Relaxed structures from a DFT study of these cases:
- the reaction In* + en(g) → In(en)* (en = ethylenediamine) at a top In atom (originally bonded to 3 O and 3 F) on fluorinated bixbyite In2O3(111), with 3.4 F per nm²
- the reaction In(en)* + 3 F* → In vacancy + InF3(en)(g) (en = ethylenediamine) at a top In atom (originally bonded to 3 O and 3 F) on fluorinated bixbyite In2O3(111), with 3.4 F per nm²
- the reaction In* + 3 F* → In vacancy + InF3(g) at a top In atom (originally bonded to 3 O and 3 F) on fluorinated bixbyite In2O3(111), with 3.4 F per nm²
- the reaction In* + 3 F* + en(g) → In vacancy + InF3(en)(g) (en = ethylenediamine) at a top In atom (originally bonded to 3 O and 3 F) on fluorinated bixbyite In2O3(111), with 3.4 F per nm²
- a top In atom (originally bonded to 3 O and 3 F) carrying 1 en (en = ethylenediamine) on fluorinated bixbyite In2O3(111), with 3.4 F per nm²

They can include metastable forms and reference structures, such as a clean host or a free molecule. Learned potentials proposed many of the starting structures, and made any amorphous part.

A slab (C2F12H8In48N2O66), relaxed in r2SCAN+rVV10 with the first 43 atoms held:
138
Lattice="14.3236 0 0 -7.1618 12.4046 0 0 0 27.5" pbc="T T F"
F 4.151 0.143 6.001
F 12.12 3.526 6
F 5.206 8.733 6
F -0.077 6.39 6.285
F 1.662 9.144 6.285
F -1.592 9.274 6.285
O 3.451 6.006 6.653
O -3.689 6.41 6.653
O 0.23 12.391 6.653
O 8.844 3.03 6.839
O 5.36 3.228 6.839
O 7.274 6.145 6.839
O 10.521 0.148 6.889
O 2.026 3.216 6.889
O 8.93 9.039 6.889
In -1.907 5.341 7.19
In 3.485 8.084 7.189
In -1.586 11.382 7.19
In 3.672 1.929 7.34
In 7.034 1.99 7.258
In 10.812 2.217 7.339
In 9.079 5.097 7.258
In 5.366 5.315 7.258
In 6.993 8.256 7.339
In -0.003 8.269 7.433
In 1.715 5.209 7.535
In -3.512 8.311 7.535
In 1.789 11.287 7.535
In 0.351 2.24 7.654
In -5.401 10.977 7.653
In 5.042 11.591 7.654
O 1.878 0.639 7.798
O 12.827 1.309 7.797
O 6.772 10.455 7.797
O -0.246 4.362 8.107
O 3.502 10.012 8.106
O -3.265 10.432 8.107
O 5.278 0.785 8.201
O 11.001 4.179 8.202
O 5.2 7.438 8.201
O -1.668 7.31 8.318
O 1.661 7.307 8.317
O -0.001 10.191 8.318
O 7.313 2.251 9.322
O 5.47 4.96 9.329
O 8.736 5.237 9.337
O 10.566 1.834 9.543
O 3.479 2.34 9.543
O 7.458 8.236 9.574
O 1.952 4.872 9.694
O -3.915 8.275 9.713
O 1.957 11.65 9.693
O 0.284 2.018 9.826
O -5.57 11.142 9.849
O 5.263 11.651 9.843
In 2.042 0.877 10.175
In 5.416 1.298 10.203
In 12.549 1.333 10.19
In 10.5 4.048 10.209
In 5.59 7.083 10.21
In 6.884 10.208 10.194
In 0 4.135 10.293
In -3.588 10.321 10.312
In 3.556 10.326 10.287
In 7.181 4.142 10.354
In 3.84 4.229 10.447
In 8.755 1.205 10.451
In 1.784 6.913 10.459
In 8.913 6.996 10.539
In -2.062 7.393 10.477
In 0.261 10.494 10.459
O -0.298 6.237 10.748
O 1.868 9.015 10.756
O -1.611 9.542 10.763
O -1.931 3.367 10.948
O 5.196 9.062 10.938
O -3.273 12.376 10.925
O 6.863 0.051 11.121
O 3.781 6.451 11.117
O 10.828 5.922 11.157
O 5.616 3.053 11.373
O 8.89 3.318 11.371
O 7.033 6.043 11.379
O 1.63 1.019 12.313
O 12.704 0.917 12.39
O 0.285 3.957 12.446
O 3.361 4.112 12.446
O 7.15 10.547 12.415
O 3.536 10.652 12.431
O 9.102 0.846 12.456
O -3.878 10.156 12.492
O 9.072 7.499 12.594
O 1.494 6.958 12.783
O -1.83 7.603 12.763
O 0.352 10.208 12.804
In -0.338 6.016 12.938
In 2.067 9.073 12.941
In -1.772 9.665 12.948
In -1.686 3.039 13.104
In 5.279 9.406 13.093
In -3.609 12.389 13.065
In 7.312 0 13.313
In 3.512 6.07 13.311
In 0.049 0.039 13.365
In 10.803 0.152 13.413
In 1.918 2.966 13.388
In 10.685 6.259 13.364
In 8.682 9.361 13.436
In 8.955 2.925 13.452
In 5.255 3.18 13.453
In 7.281 6.253 13.456
O -1.967 5.009 13.764
O 3.726 8.144 13.783
O -1.778 11.601 13.758
O 7.045 2.099 13.883
O 8.942 5.003 13.876
O 5.461 5.237 13.894
O 6.8 8.242 13.931
O 3.684 1.878 13.999
O 10.889 2.227 14.009
F -5.197 11.601 14.262
F 0.054 2.148 14.371
F 5.143 11.29 14.378
F 2.188 4.776 14.626
F 1.909 11.911 14.637
F -3.712 7.632 14.922
N 8.684 9.293 15.698
N 7.125 12.315 15.694
H 7.912 8.633 15.789
H 13.429 0.414 15.899
H -4.777 8.761 15.86
H 0.718 0.528 15.979
H 6.399 10.4 16.137
H -5.008 11.11 16.528
C 7.145 11.089 16.536
C -5.822 10.398 16.657
H 6.82 11.365 17.542
H -5.75 9.993 17.671

A slab (C2F12H8In48N2O66), relaxed in r2SCAN+rVV10 with the first 43 atoms held:
138
Lattice="14.3236 0 0 -7.1618 12.4046 0 0 0 27.5" pbc="T T F"
F 4.151 0.143 6.001
F 12.12 3.526 6
F 5.206 8.733 6
F -0.077 6.39 6.285
F 1.662 9.144 6.285
F -1.592 9.274 6.285
O 3.451 6.006 6.653
O -3.689 6.41 6.653
O 0.23 12.391 6.653
O 8.844 3.03 6.839
O 5.36 3.228 6.839
O 7.274 6.145 6.839
O 10.521 0.148 6.889
O 2.026 3.216 6.889
O 8.93 9.039 6.889
In -1.907 5.341 7.19
In 3.485 8.084 7.189
In -1.586 11.382 7.19
In 3.672 1.929 7.34
In 7.034 1.99 7.258
In 10.812 2.217 7.339
In 9.079 5.097 7.258
In 5.366 5.315 7.258
In 6.993 8.256 7.339
In -0.003 8.269 7.433
In 1.715 5.209 7.535
In -3.512 8.311 7.535
In 1.789 11.287 7.535
In 0.351 2.24 7.654
In -5.401 10.977 7.653
In 5.042 11.591 7.654
O 1.878 0.639 7.798
O 12.827 1.309 7.797
O 6.772 10.455 7.797
O -0.246 4.362 8.107
O 3.502 10.012 8.106
O -3.265 10.432 8.107
O 5.278 0.785 8.201
O 11.001 4.179 8.202
O 5.2 7.438 8.201
O -1.668 7.31 8.318
O 1.661 7.307 8.317
O -0.001 10.191 8.318
O 7.312 2.25 9.322
O 5.47 4.96 9.329
O 8.736 5.236 9.336
O 10.566 1.834 9.543
O 3.479 2.34 9.543
O 7.458 8.236 9.573
O 1.952 4.872 9.694
O -3.915 8.275 9.713
O 1.957 11.65 9.693
O 0.284 2.018 9.827
O -5.57 11.142 9.849
O 5.263 11.651 9.843
In 2.042 0.877 10.175
In 5.416 1.297 10.203
In 12.549 1.334 10.19
In 10.5 4.048 10.209
In 5.589 7.082 10.21
In 6.884 10.208 10.194
In 0 4.136 10.293
In -3.588 10.321 10.312
In 3.556 10.326 10.287
In 7.18 4.142 10.354
In 3.84 4.228 10.447
In 8.755 1.205 10.451
In 1.784 6.913 10.459
In 8.913 6.996 10.538
In -2.062 7.393 10.476
In 0.261 10.493 10.459
O -0.299 6.238 10.748
O 1.868 9.015 10.756
O -1.611 9.542 10.763
O -1.931 3.367 10.947
O 5.196 9.062 10.937
O -3.273 12.376 10.926
O 6.863 0.051 11.121
O 3.781 6.451 11.117
O 10.829 5.922 11.157
O 5.615 3.053 11.372
O 8.89 3.318 11.371
O 7.032 6.042 11.378
O 1.629 1.017 12.315
O 12.704 0.918 12.389
O 0.285 3.958 12.446
O 3.36 4.111 12.446
O 7.151 10.545 12.415
O 3.537 10.652 12.432
O 9.101 0.846 12.456
O -3.878 10.155 12.492
O 9.07 7.499 12.592
O 1.494 6.958 12.783
O -1.83 7.603 12.763
O 0.352 10.208 12.805
In -0.339 6.016 12.938
In 2.067 9.074 12.941
In -1.773 9.665 12.948
In -1.686 3.04 13.104
In 5.28 9.406 13.093
In -3.61 12.388 13.066
In 7.313 0 13.313
In 3.512 6.07 13.311
In 0.047 0.037 13.366
In 10.804 0.153 13.412
In 1.917 2.966 13.387
In 10.684 6.26 13.363
In 8.684 9.359 13.439
In 8.955 2.925 13.452
In 5.254 3.178 13.452
In 7.281 6.252 13.456
O -1.967 5.01 13.764
O 3.727 8.144 13.784
O -1.778 11.601 13.758
O 7.044 2.098 13.883
O 8.943 5.003 13.876
O 5.461 5.235 13.894
O 6.8 8.24 13.93
O 3.682 1.877 14
O 10.889 2.227 14.009
F -5.197 11.597 14.263
F 0.051 2.151 14.37
F 5.151 11.293 14.374
F 2.188 4.775 14.626
F 1.91 11.91 14.636
F -3.72 7.643 14.914
N 8.671 9.296 15.702
N 7.13 12.323 15.696
H 7.893 8.642 15.787
H 13.439 0.431 15.902
H -4.795 8.756 15.866
H 0.73 0.531 15.975
H 6.391 10.416 16.148
H -5.01 11.106 16.537
C 7.143 11.101 16.542
C -5.829 10.399 16.663
H 6.824 11.383 17.549
H -5.76 9.992 17.676

A molecule (C2F3H8InN2), relaxed in r2SCAN+rVV10:
16
C2F3H8InN2
In -1.579 0.802 -0.559
F -2.442 1.972 0.78
F -0.392 1.606 -1.936
F -2.997 -0.361 -1.293
N 0.256 1.074 0.881
C 1.057 -0.147 1.021
C 1.057 -0.899 -0.305
N -0.33 -1.174 -0.702
H -0.082 1.445 1.761
H 0.769 1.806 0.401
H 2.085 0.055 1.331
H 0.594 -0.764 1.795
H 1.494 -0.268 -1.081
H 1.66 -1.807 -0.217
H -0.738 -1.947 -0.188
H -0.414 -1.395 -1.688

A molecule (C2F3H8InN2), relaxed in r2SCAN+rVV10:
16
C2F3H8InN2
In -1.6 -0.807 0.005
F -3.343 -1.689 0.01
F -0.357 -2.374 0.241
F -2.126 1.122 -0.23
N 0.023 -0.13 -1.479
C 1.207 0.125 -0.631
C 0.825 0.896 0.624
N -0.084 0.103 1.479
H -0.326 0.729 -1.893
H 0.247 -0.791 -2.212
H 1.616 -0.85 -0.36
H 1.973 0.689 -1.171
H 1.738 1.173 1.158
H 0.289 1.807 0.353
H -0.48 0.683 2.208
H 0.399 -0.685 1.899
